Q: What does r²SCAN+rVV10 give for Ni4Co3V9B18N18Cl32 in P3m1 (remark: the magnetic order is undecided)?
A: The largest atom-resolved magnetic moment is 2.62 μ_B, the magnetization is 0.08 T and the lowest energy among non-FM spin configurations, referenced to FM is -29 meV per magnetic atom.

Q: What does DFT (r2SCAN) give for CoMn$_{2}$GeN in P4/mmm, tetragonal (remark: the magnetic order is undecided)?
A: The largest atom-resolved magnetic moment is 3.11 μ_B, the magnetization is 0.29 T, the abs((N_↑ − N_↓)/(N_↑ + N_↓)) at E$_{F}$ is 34 % and the lowest energy among non-FM spin configurations, referenced to FM is -62 meV per magnetic atom.